Simulation summary

[r2SCAN ΔSCF on HSE06 geometries] Si3N4 on the polar faces of GaN, N atom (bonded to 4 Si at 1.82 to 2.02 Å; 4.6 Å from the defect's centre; 5.5 Å into the amorphous Si3N4 from the interface at the N face (000-1) of GaN) at an N vacancy (charge +3; 5.1 Å into the amorphous Si3N4 from the interface at the Ga face (0001) of GaN) in a stack (remark: atoms' shifts narrowly missed their lab check; one small model of the interface; includes a wider rearrangement of the stack; a lower structure may be missing): N 1s core-level shift (CLS) referenced to the same atom in the defect-free cell = 1.94 eV
[DD-PBE0 on HSE06 geometries] argutite (GeO2), Co_Ge, charge 0, spin 1/2, about D2h symmetry, nucleus: O with 3 Ge at 1.87 to 1.91 Å, 3.35 Å from the atom with the most spin, mean of 4 alike: Fermi contact hyperfine coupling a_iso of ¹⁷O = -0.26 MHz, A_dip(¹⁷O) (A∥ = A_iso + 2A_dip) = -0.42 MHz, ¹⁷O quadrupole coupling constant = 8.05 MHz, atomic spin population (Voronoi partitioning) = 0.000 electrons
[r2SCAN meta-GGA] amorphous In-Ga oxide (In:Ga = 2:1), In atom (bonded to 5 O and 1 H; to 6 O without the defect; 2.20 Å from the defect) at an O vacancy holding one H (charge -1; as H on metal; the missing O was bonded to 1 In and 2 Ga; nearest metals Ga at 1.8 Å, Ga at 2.0 Å, In at 2.4 Å, Ga at 2.8 Å and In at 3.1 Å) (remark: such values missed their lab check, which had only other elements; a learned potential made the glass; it may ionize in a larger cell; metals trap two of the electrons, and in HSE06 such forms are almost never as stable as charge +1): ¹¹⁵In quadrupole coupling C_Q (eQV_zz/h) = 140 MHz, asymmetry parameter of the nuclear quadrupole interaction = 0.51
[r2SCAN meta-GGA] ScAl [Pm-3m, No. 221], free-standing 4.06 nm thick (110) film, decomposed using atomic-sphere projections, conduction along [001] at 300 K, film of 17 atomic planes: fraction of the ballistic conductance carried by layer 1 from the top (Al/Sc) = 6.9 %, fraction of the ballistic conductance carried by layer 2 from the top (Al/Sc) = 7.3 %, fraction of the ballistic conductance carried by layer 3 from the top (Al/Sc) = 5.6 %, fraction of the ballistic conductance carried by layer 4 from the top (Al/Sc) = 4.6 %, fraction of the ballistic conductance carried by layer 5 from the top (Al/Sc) = 5.4 %, fraction of the ballistic conductance carried by layer 6 from the top (Al/Sc) = 5.6 %